Simulation summary

Within SG4, the point defect P_As in ZrYAs in P4/nmm, No. 129 (1/8 substitution) is found to have a density of states within about 0.4 eV of the Fermi energy of 0.796 states/eV per atom.